Calculated properties

cubic Hf3TiZn4 (space group Im-3m); DFT-r2SCAN; density ρ 10.26 g/cc; average nearest-neighbor distance 2.811 Å; lattice parameter a 6.491 Å; average distance d_avg from Ti to the 12 nearest atoms 2.956 Å; average distance d_avg from Hf to the 12 nearest atoms 2.956 Å
tetragonal MgHgS2 (space group P-4m2); DFT-r2SCAN; density ρ 4.947 g/cc; average nearest-neighbor distance 2.479 Å; lattice parameter a 4.122 Å; lattice parameter c 5.710 Å; minimum distance from Hg to any other atom 2.568 Å